First-principles data

* ZrPdSi [Pnma], r2SCAN structure, axes b < a < c: PBEsol + Boltzmann transport with a constant mean free path (remark: the same calculation in r2SCAN missed its lab check) ordinary low-field Hall coefficient RH for B ∥ a at 295 K (negative for electrons) -176 ×10⁻¹⁰ m³/C, weak-field ordinary Hall coefficient at 295 K with the magnetic field along the b axis 70.9 ×10⁻¹⁰ m³/C, low-field ordinary Hall coefficient RH at 295 K for B ∥ c 51.1 ×10⁻¹⁰ m³/C, direction-averaged ordinary low-field Hall coefficient RH at 295 K (negative for electrons) -18.0 ×10⁻¹⁰ m³/C
* gas-phase reaction TiCl3(O2CH) → TiHCl3 + CO2: r2SCAN-D4//PBE0-D3(BJ) (remark: not checked against measurements) enthalpy change of the reaction at 298 K 139.0 kJ mol⁻¹
* CH2N adsorbate on the Al/Ni-terminated NiAl(110) facet: r2SCAN+rVV10//rev-vdW-DF2 (remark: the same calculation in rev-vdW-DF2 missed its lab check) E_f [CH4(g)/NH3(g)/H2(g) reference] 1.32 eV
* net ALD reaction Mo(PF3)6(g) + 2 SiH3CH3(g) → MoSi2(s) + 2 CH4(g) + 2 H2(g) + 6 PF3(g): optB88-vdW//rev-vdW-DF2 (remark: this method missed its lab check, putting depositions too far uphill) ΔE_elec of reaction 1.30 eV, free energy change of the reaction at 200 °C, 1 bar of each gas -3.90 eV, free energy change of the reaction at 300 °C, 1 bar of each gas -4.90 eV, free energy change of the reaction at 400 °C, 1 bar of each gas -5.88 eV
* HfN [Fm-3m], Ti migration by the interstitial mechanism: HSE06 on r2SCAN geometries (remark: not checked against measurements; a hybrid on so coarse a k-mesh is unreliable in a metal) migration barrier in all three dimensions 0.76 eV
* Rh5B4 [P63/mmc]: optB88-vdW//rev-vdW-DF2 (remark: not checked against measurements; has imaginary modes) heat of formation at 298 K from harmonic phonons -0.348 eV per atom
* α-quartz silica [P3221], complex formed by a nitrogen substitutional on oxygen and copper at an interstitial site, global-minimum configuration found for each charge state: DD-r2SCAN (remark: not checked against measurements) relaxation volume of the defect with charge +1, electron chemical potential at the VBM 13.5 Å^3, defect relaxation volume in charge state +1 at EF = E_CBM 34.1 Å^3
* indium gallium oxide (amorphous, 1 In per 1 Ga), O atom (bonded to 2 In and 2 Ga at 1.86 to 2.53 Å), defect-free, melt-quenched sample 4: r2SCAN with semicore states (remark: such values missed their lab check; a learned potential made the glass) ¹⁷O quadrupolar coupling constant C_Q 4.00 MHz